Simulation summary

The complex formed by Al replacing In and Al replacing In (Al(In)–Al(In)) in c-indium oxide (charge +1, spin 1/2, on the In site with 6 O at a mean 2.18 Å and the In site with 6 O at a mean 2.19 Å, about C1 symmetry, nucleus: In with 6 O at 2.13 to 2.25 Å, 3.88 Å from the atom with the most spin) was studied in DD-PBE0 on HSE06 geometries, where its CQ(¹¹⁵In) equals -94.3 MHz and its net unpaired spin inside the atomic Voronoi polyhedron equals 0.000 electrons.